First-principles data

| formula | system | theory | remark | total spin population on the Hg atoms [electrons] | total spin population on the O atoms [electrons] | total spin population on the Ti atoms [electrons] |
|---|---|---|---|---|---|---|
| rutile titania | Hg_Ti, -1 charge state, S = 1/2, near-Ci symmetry | r2SCAN on HSE06 geometries | this charge is never the stable one | 0.23 | 0.77 | 0.00 |